DFT results

* AlGa4Ag3Ba2 [P-4m2]: DFT-r2SCAN zz component of the Ba electric-field-gradient tensor in its principal axis system 3.07 ×10²¹ V/m², Ba quadrupolar asymmetry parameter ηQ 0.31, Ba quadrupolar coupling magnitude 17.5 MHz, highest pure quadrupole resonance frequency of barium 8.89 MHz, zz component of the Al electric-field-gradient tensor in its principal axis system -1.01 ×10²¹ V/m², Al quadrupolar asymmetry parameter ηQ 0.00
* Ti6FeAs2 [P-62m]: DFT-r2SCAN zz component of the Fe electric-field-gradient tensor in its principal axis system 9.06 ×10²¹ V/m², Fe quadrupolar asymmetry parameter ηQ 0.01, zz component of the As electric-field-gradient tensor in its principal axis system 0.84 ×10²¹ V/m², As quadrupolar asymmetry parameter ηQ 0.20, As quadrupolar coupling magnitude 6.32 MHz, highest pure quadrupole resonance frequency of arsenic 3.18 MHz
* MnNiMg30O32 [P4/mmm]: r2SCAN+U zz component of the Ni electric-field-gradient tensor in its principal axis system 0.44 ×10²¹ V/m², Ni quadrupolar asymmetry parameter ηQ 0.00, Ni quadrupolar coupling magnitude 1.72 MHz, highest pure quadrupole resonance frequency of nickel 0.858 MHz, zz component of the Mn electric-field-gradient tensor in its principal axis system -0.051 ×10²¹ V/m², Mn quadrupolar asymmetry parameter ηQ 0.00
* Fe14CoGa [Cmmm]: DFT-r2SCAN zz component of the Co electric-field-gradient tensor in its principal axis system 4.66 ×10²¹ V/m², Co quadrupolar asymmetry parameter ηQ 0.18, Co quadrupolar coupling magnitude 47.3 MHz, highest pure quadrupole resonance frequency of cobalt 10.1 MHz, zz component of the Ga electric-field-gradient tensor in its principal axis system 1.60 ×10²¹ V/m², Ga quadrupolar asymmetry parameter ηQ 0.69
* Nb5Si2Sb [I4/mcm]: DFT-r2SCAN zz component of the Si electric-field-gradient tensor in its principal axis system 2.11 ×10²¹ V/m², Si quadrupolar asymmetry parameter ηQ 0.24, zz component of the Sb electric-field-gradient tensor in its principal axis system 7.96 ×10²¹ V/m², Sb quadrupolar asymmetry parameter ηQ 0.00, Sb quadrupolar coupling magnitude 104 MHz, highest pure quadrupole resonance frequency of antimony 31.3 MHz
* Y2ScP3 [I4/mmm]: DFT-r2SCAN zz component of the Y electric-field-gradient tensor in its principal axis system 1.09 ×10²¹ V/m², Y quadrupolar asymmetry parameter ηQ 0.00, zz component of the Sc electric-field-gradient tensor in its principal axis system -1.55 ×10²¹ V/m², Sc quadrupolar asymmetry parameter ηQ 0.00, Sc quadrupolar coupling magnitude 8.26 MHz, highest pure quadrupole resonance frequency of scandium 1.77 MHz
* YSr2NaF8 [I-4m2]: DFT-r2SCAN zz component of the Na electric-field-gradient tensor in its principal axis system -0.193 ×10²¹ V/m², Na quadrupolar asymmetry parameter ηQ 0.00, Na quadrupolar coupling magnitude 0.485 MHz, highest pure quadrupole resonance frequency of sodium 0.243 MHz, zz component of the Y electric-field-gradient tensor in its principal axis system -0.199 ×10²¹ V/m², Y quadrupolar asymmetry parameter ηQ 0.00
* ordered Mg0.5Cd0.5CoF4 [Cmmm]: r2SCAN+U zz component of the Mg electric-field-gradient tensor in its principal axis system 0.33 ×10²¹ V/m², Mg quadrupolar asymmetry parameter ηQ 0.99, Mg quadrupolar coupling magnitude 1.60 MHz, highest pure quadrupole resonance frequency of magnesium 0.425 MHz, zz component of the Cd electric-field-gradient tensor in its principal axis system 7.39 ×10²¹ V/m², Cd quadrupolar asymmetry parameter ηQ 0.07